Simulation summary

GGA-PBE gives LaMgPb (P-62m) an energy of formation of -0.44 eV/atom.

GGA-PBE predicts that BaCaGe (P6_3/mmc, No. 194) has an energy of formation of -0.49 eV/atom.

r²SCAN predicts that Li2B (Cmcm, No. 63) has an energy of formation of -0.13 eV/atom.

r²SCAN predicts that Sm2CdGe2 (P4/mbm) has an energy of formation of -0.84 eV/atom.

r²SCAN predicts that rocksalt tin monophosphide (Fm-3m, No. 225) has an energy of formation of 0.00 eV/atom.

r²SCAN predicts that MgAl6Si4 (R-3c, No. 167) has an energy of formation of 0.27 eV/atom.

GGA-PBEsol gives Sc3Ti2Sb3 (P6_3/mcm, No. 193) an energy of formation of -0.84 eV/atom.

r²SCAN gives La3Ru2Ge3 (Cmcm, No. 63) an energy of formation of -0.73 eV/atom.

r²SCAN+D3 gives BaIrN (P4_2/mmc, No. 131) an energy of formation of -0.67 eV/atom.

r²SCAN+rVV10 predicts that Li3Hg4 (I-43d, No. 220) has an energy of formation of -0.26 eV/atom.

r²SCAN gives KPtB (P-6m2, No. 187) an energy of formation of -0.19 eV/atom.

HSE06+D3 predicts that SiSbH (Cmc2_1, No. 36) has an energy of formation of 0.12 eV/atom.

r²SCAN+rVV10 gives ThCH (P-3m1, No. 164) an energy of formation of -0.32 eV/atom.

r²SCAN predicts that Li7Ba2Pd (R3m) has an energy of formation of -0.10 eV/atom.

r²SCAN+rVV10 gives Li2MoAgB4 (P-6m2, No. 187) an energy of formation of -0.30 eV/atom.

r²SCAN+rVV10 gives K3PdF5 (P4/mbm, No. 127) an energy of formation of -2.51 eV/atom.

r²SCAN predicts that Tl3VO4 (Imm2) has an energy of formation of -1.68 eV/atom.

r²SCAN+D4 gives tungsten dichloride dioxide (WO2Cl2) (Cc, No. 9) an energy of formation of -1.81 eV/atom. When WO2Cl2 (phase not stated) is measured, the formation enthalpy is -780 kJ/mol (298 K).

r²SCAN+rVV10 gives AgBiSn3Te5 (R3m, No. 160) an energy of formation of -0.24 eV/atom.

r²SCAN predicts that Zr4CN3 (R-3m, No. 166) has an energy of formation of -1.73 eV/atom.

r²SCAN predicts that Li2Ni6Sn7 (P3m1) has an energy of formation of -0.19 eV/atom.

r²SCAN predicts that LiCoS2 (P-3m1, No. 164) has an energy of formation of -0.89 eV/atom.

r²SCAN gives Zr4PdZn (I422, No. 97) an energy of formation of -0.33 eV/atom.

r²SCAN gives δ-potassium hexafluoroaluminate an energy of formation of -3.42 eV/atom. In experiments on K3AlF6 (tetragonal, I41/a), the formation enthalpy is -3326.3 kJ/mol (298 K).

r²SCAN gives PaSe (R-3m, No. 166) (spin-unpolarized) an energy of formation of -1.31 eV/atom.

r²SCAN+rVV10 gives HgZn3Te4 (P-43m, No. 215) an energy of formation of -0.43 eV/atom.

vdW-DF3-opt2 predicts that Na2BeZnP2 (Ibam) has an energy of formation of -0.44 eV/atom.

r²SCAN gives NaSrLaF6 (P3) an energy of formation of -4.09 eV/atom.

optB86b-vdW predicts that LiTaN2 (R-3m, No. 166) has an energy of formation of -1.20 eV/atom.

r²SCAN gives MgAl3 (Pm-3m) an energy of formation of 0.01 eV/atom.

HSE gives Cu3Ga3Se4S2 (C222, No. 21) an energy of formation of -0.66 eV/atom.

r²SCAN+rVV10 gives Cs2GeI4 (I4/mmm) an energy of formation of -1.17 eV/atom.